Simulation summary

Compound; Symmetry; System; Theory; Remark; Result; experiment
Ta2O5; Cmmm; at 4.5 GPa; HSE; -; calculated energy gap 3.61 eV; Ta2O5 (phase not stated) at ambient pressure: band gap = 4.2 eV (300 K)
Ga3B2NAs4; R3m, rhombohedral; -; HSE03; -; mean density of states in a window of roughly ±0.2 eV centred on EF 0.043 states/eV per atom; -
RhAgS2; P-3m1, trigonal; -; HSE; -; calculated energy gap 1.07 eV; -
PdCaTe; P-6m2, hexagonal; -; rev-vdW-DF2; without LO-TO splitting; ω_max(Γ) 180 1/cm; -
Ti2SnAsTe2; P-4m2; -; r²SCAN; -; mean density of states in a window of roughly ±0.2 eV centred on EF 0.426 states/eV per atom; -
ZnPb6Se7; I4/mmm, tetragonal; -; r²SCAN; -; average volume per atom 28.5 A^3/atom; -
Ga2Sc2AlN5; R3m; -; PET-OMat-S (machine-learned potential); -; E_f -1.01 eV atom⁻¹; -
Pd5ScSi; P4/mmm, tetragonal; -; r²SCAN; -; calculated energy gap 0.00 eV; -